r2SCAN+rVV10 gives the reaction HfCl4 → HfCl3* + Cl* at a full inhibitor layer of trimethylamine (bound by NMe3 → C3H8N* + ½ H2; 3.2 per nm²) on bare Ru(0001) surface (A = 1.57 nm² per cell) (remark: the inhibitors move aside, over an unknown barrier) a length of the reacting Hf–Cl bond in the transition-state structure of 3.03 Å, a length of the reacting Hf–Ru bond in the transition-state structure of 3.14 Å and a length of the reacting Cl–Ru bond in the transition-state structure of 2.77 Å.

r2SCAN+rVV10 predicts that the reaction HfCl4 → HfCl3* + Cl* at a full inhibitor layer of ethanol (bound by EtOH → C2H5O* + ½ H2; 4.7 per nm²), less one molecule per cell, on bare Cu(111) (1.48 nm² cell) (remark: the inhibitors move aside, over an unknown barrier) has a length of the reacting Hf–Cl bond in the transition-state structure of 3.41 Å, a length of the reacting Hf–Cu bond in the transition-state structure of 3.30 Å and a length of the reacting Cl–Cu bond in the transition-state structure of 2.32 Å.

r2SCAN+rVV10 predicts that the reaction HfCl4 → HfCl3* + Cl* at a full inhibitor layer of (dimethylamino)trimethylsilane (bound by SiMe3(NMe2) → SiC5H14N* + ½ H2; 2.0 per nm²), less one molecule per cell, on bare W(110) surface (A = 1.48 nm² per cell) has a length of the reacting Hf–Cl bond in the transition-state structure of 3.10 Å and a length of the reacting Cl–W bond in the transition-state structure of 2.62 Å.